Computed values

compound, space group, system, functional, remark, result
CaThBr6, Pmma, "sheet, 2 layers", HSE06+D3(BJ), doubtful: the cell may not be fully relaxed, E_vac − E_CBM 3.92 eV
L12 CrPt3(311) slab, -, 7.0 Å film, vdW-DF-cx, doubtful: it includes the strain energy of another functional's geometry, E_surf 2.76 J/m²
Y2Ir3Rh, "R-3m, rhombohedral", -, SCAN, -, density of states within about 0.4 eV of the Fermi energy 0.737 states/eV per atom
Ag5Al, Cmmm, -, GGA-PBEsol, -, formation enthalpy -0.06 eV atom⁻¹
InAl2N2As, "Cm, monoclinic", "neutral N_As (next to 3 Al and 1 In), 36-atom cell", r2SCAN meta-GGA, -, average outward relaxation of the first-neighbor shell around the defect -0.340 Å; greatest distance moved by any host atom 0.413 Å
delta-Al3Ni2, P-3m1, "(11-20) surface, 6.0 Å film", DFT-LDA, -, workfunction 4.88 eV
WIr, P4/mmm, "(110) surface, 9.7 Å film", HSE06 hybrid DFT, -, workfunction 4.75 eV
AuCuSi2, P2/m, "neutral Si-on-Au antisite, 32-atom cell", GGA-PBEsol, -, greatest distance moved by any host atom 0.698 Å
yttrium selenide fluoride, "P4/nmm, tetragonal", -, HSEsol, -, calculated VBM–CBM gap 1.74 eV
Mg5LaAg4(101) slab, "P4/mmm, tetragonal", 9.7 Å film, OFR2, -, workfunction 3.56 eV
URhGa, "P-62m, hexagonal", -, r2SCAN meta-GGA, -, density of states within about 0.4 eV of the Fermi energy 1.033 states/eV per atom; spin polarisation in the vicinity of the Fermi level 43.29 %; largest local spin magnetic moment μ_spin 2.100 Bohr magnetons
ordered In0.2Ga0.4Al0.4P0.6Sb0.4, "C2, monoclinic", -, HSE06 hybrid DFT, -, mixing enthalpy with respect to Imm2 In3Al2P3Sb2 and Imm2 Ga3Al2P3Sb2 3.400 meV per atom
Ba2CuZn(11-20) slab, "R3m, rhombohedral", 8.9 Å film, r2SCAN+SOC, -, workfunction 2.46 eV
BaMnWO6, "P312, trigonal", -, SevenNet-l3i5 (machine-learned potential), -, C44 30.00 GPa; Poisson's ratio (Hill) 0.312; polycrystalline longitudinal elastic wave velocity vl 4.840 km s⁻¹; polycrystalline shear wave velocity 2.528 km s⁻¹; elastic Debye temperature θD 340.3 K
LaNi2Al5(010) slab, "Immm, orthorhombic", 10.5 Å film, HSE06 hybrid DFT, -, density of states within about 0.2 eV of the Fermi energy 0.307 states/eV per atom
TeAsCl, "P63mc, hexagonal", -, rVV10, -, bulk elastic modulus 34 GPa